Compound  Space group  System  Method  Lattice thermal conductivity [W m-1 K-1]  Isotopically pure lattice thermal conductivity [W m-1 K-1]  Polycrystalline lattice thermal conductivity (100 nm grain size) [W m-1 K-1]  Lattice component of thermal diffusivity [mm²/s]  CV [MJ/(m³ K)]  Anharmonic phonon line width in % of frequency (heat-capacity-weighted average)
Ca2AlNbO6  P21/c  at 600 K  r2SCAN  3.7  3.7  3.2  1.1  3.46  4.4